Calculated properties

face-centered cubic platinum by r2SCAN => density 21.14 g/cm³, mean distance to the nearest neighbour 2.788 Å, lattice constant a 3.943 Å, mean distance from the Pt site to its 12 nearest neighbours 2.788 Å; vs measured: density 21.45 g/cm³ (pure), a = 3.92 Å (cubic)
CoCuSn2 [P-3m1] by PBE => volume 18.6 Å³/atom
W₂MoSi₆ [C222, orthorhombic], +1.2% biaxial strain in the (100) plane by PET-OMat-S (machine-learned potential) => lowest optical phonon at the zone centre (negative if imaginary) 135.2 cm⁻¹
MoSn₄S₁₀ [P-3m1, trigonal], at 2 GPa by vdW-DF-cx => volume 20.5 Å³/atom
PtFe [R-3m] by PBE => net magnetic moment 1.58 μB/atom; vs measured: PtFe (L1_0, P4/mmm): saturation moment per atom 1.7 μB (approximate value, magnetometry)
ordered Mg₀.₅Hg₀.₅S [R3m, rhombohedral], -2.4% uniaxial strain along [11-20] by LDA => mean transverse strain 0.897 %
TaMo₃ [I4/mmm, tetragonal] by r²SCAN+D3(BJ)-ATM+SOC => calculated band gap 0.00 eV
Cu₂InScO₄ [P-3m1, trigonal] by PBE => shear modulus (Hill average) 40.92 GPa, Young's modulus (Hill average) 110.9 GPa, elastic constant C11 182.8 GPa, elastic constant C12 66.86 GPa, elastic constant C13 94.71 GPa
ordered Ga₀.₂Al₀.₈P₀.₂As₀.₈ [R3m, rhombohedral], -2% biaxial strain in the (0001) plane by PET-OMat-S+D3(BJ) (machine-learned potential) => energy relative to the unstrained cell 9.439 meV/atom, mean in-plane stress, positive in tension -3.494 GPa
NbMo₃S₇Se [P3m1, trigonal] by GFN1-xTB (tight binding) (remark: doubtful: it relaxed to a cell whose proportions differ from the given one's by over 8%) => volume 17.6 Å³/atom
GeSi₂N₄ [Pm, monoclinic] by PBEsol => hole mass (harmonic mean over directions) 1.159 m_e
LiBiHf₂O₆ [P4/mmm, tetragonal] by PBEsol => calculated smallest direct gap 2.456 eV
Al₆Sb₅As [Pm, monoclinic], +3% uniaxial strain along [100] by PBEsol => volume 28.6 Å³/atom
ordered Mn₃In₀.₅Ga₀.₅C [Fm-3m, cubic], spins ferromagnetic by PBEsol => volume 11.1 Å³/atom
ordered Cd₀.₅Zn₀.₅Se₀.₅Te₀.₅ [P3m1, trigonal], -4.5% uniaxial strain along [1-100], other dimensions held by PBE => lowest optical phonon at the zone centre (negative if imaginary) 34.51 cm⁻¹
ordered MoS₁.₂₅Se₀.₇₅ [Pm, monoclinic], +0.8% biaxial strain in the (001) plane by GFN1-xTB (tight binding) => mean electron effective mass 0.83 m_e